Simulation summary

Task: estimate the HSE06 result for the (0001) surface of YLuO3 (space group R-3, #148) (film 14.9 angstroms in thickness).
Answer: VBM depth below vacuum 4.33 eV

Task: estimate the r²SCAN result for the (11-20) surface of Pb2Cd2SnSe5 (space group R-3m, #166) (film 8.4 angstroms in thickness).
Answer: VBM depth below vacuum 4.81 eV